Computed values

Q: What does HSE06 (partly with r2SCAN force constants) + T-matrix give for Sn on Si's site in beta-Si3N4 (space group P63/m) (neutral) (remark: not checked against measurements; this method makes the pure crystal's conductivity far too high)?
A: The phonon-scattering resonance frequency f_res is 4.1 THz.

Task: estimate the transition-state theory on PBE0-D3(BJ) result for the gas-phase reaction RhI3 + NH3 → RhI2(NH2) + HI (remark: not checked against measurements; the saddle lies below the separated products; a ground state's spin is unsure; the barrier from the reactants' complex may be much higher).
Answer: common logarithm of the pseudo-unimolecular rate constant in s⁻¹ at 200 °C with the co-reactant at 100 Pa -3.8, common logarithm of the pseudo-unimolecular rate constant in s⁻¹ at 300 °C with the co-reactant at 100 Pa -2.5 and common logarithm of the pseudo-unimolecular rate constant in s⁻¹ at 400 °C with the co-reactant at 100 Pa -1.7